First-principles data

We ran MS1 on AlYSi<sub>2</sub>(10-11) surface (space group P-3m1) (16.9 Å film) and found that its calculated band-gap energy is 0.00 eV.
When Ge<sub>5</sub>Te<sub>6</sub>(110) surface (space group C2/m) (11.6 Å film) is calculated with HSE06, the calculated minimum direct band gap is 0.791 eV.
When Sn<sub>2</sub>Pd<sub>2</sub>Y(100) surface (space group P4/nmm) (8.8 Å film) is calculated with HSE06 (remark: doubtful: it includes the strain energy of another functional's geometry), the specific surface energy is 0.92 J/m2.
We ran HSE06 on SnRuSc<sub>2</sub>(110) surface (space group P4/mmm) (4.5 Å film) and found that its electronic density of states near the Fermi level (within about 0.2 eV) is 0.568 states/eV per atom.
We ran PBE0 on Zn<sub>7</sub>HgSe<sub>8</sub> (space group Pm) and found that its calculated max. energy gap near E<sub>F</sub> is 2.357 eV and its calculated E<sub>gap</sub> (HOMO-LUMO) is 2.357 eV.
When a neutral H interstitial defect in CoCa<sub>5</sub>O<sub>6</sub> (space group C2/m) (36-atom cell) is calculated with SOGGA11, the total spin magnetic moment of the cell is 8.001 μB and the maximum local spin moment is 2.507 μB.
When a two-dimensional structure of Hf<sub>3</sub>Se<sub>2</sub> (space group I4/mmm) (2 layers) is calculated with r²SCAN+D3(BJ), the electronic density of states near the Fermi level (within about 0.2 eV) is 0.284 states/eV per atom.
We ran r2SCAN on Sc2Se (space group P63/mmc) and found that its a-axis length is 3.593 Å, its c-axis lattice parameter is 12.28 Å, its crystallographic density D<sub>x</sub> is 4.085 g/cm3, its mean distance to the closest neighbouring atom is 2.736 Å and its smallest interatomic separation is 2.736 Å.